First-principles data

Calculations on HfGa2Al3 (space group P-4m2) with DFT (r2SCAN) yield a minimum Ga–Al interatomic distance of 2.52 Å and a minimum Hf–Ga interatomic distance of 2.82 Å. With DFT (r2SCAN), we obtain for BaPdAgIn (space group R3m) a minimum Pd–In interatomic distance of 2.75 Å, a minimum Ag–In interatomic distance of 2.84 Å and a minimum Ba–Pd interatomic distance of 3.24 Å. Calculations on Ba2CeGeO6 (space group Fm-3m) with DFT (r2SCAN) yield a minimum Ge–O interatomic distance of 1.92 Å, a minimum Ce–O interatomic distance of 2.23 Å and a minimum Ba–O interatomic distance of 2.94 Å. Calculations on BiOsSe (space group P21/c) with DFT (r2SCAN) yield a minimum Os–Se interatomic distance of 2.45 Å and a minimum Bi–Os interatomic distance of 2.74 Å. With r2SCAN+rVV10, we obtain for K6SI2Cl2 (space group C2/m) a minimum K–S interatomic distance of 3.00 Å, a minimum K–Cl interatomic distance of 3.11 Å and a minimum K–I interatomic distance of 3.51 Å. Calculations on SrMgRh2Ga2 (space group P-3m1) with DFT (r2SCAN) yield a minimum Rh–Ga interatomic distance of 2.52 Å, a minimum Mg–Rh interatomic distance of 2.69 Å and a minimum Sr–Ga interatomic distance of 3.32 Å. With r2SCAN+rVV10, we obtain for La6PSe3S2 (space group C2/m) a minimum La–P interatomic distance of 2.92 Å, a minimum La–S interatomic distance of 2.93 Å and a minimum La–Se interatomic distance of 3.07 Å. With DFT (r2SCAN), we obtain for Sr2LaRh4Sn3 (space group P-4m2) a minimum Rh–Sn interatomic distance of 2.66 Å, a minimum La–Rh interatomic distance of 2.79 Å and a minimum Sr–Rh interatomic distance of 3.43 Å.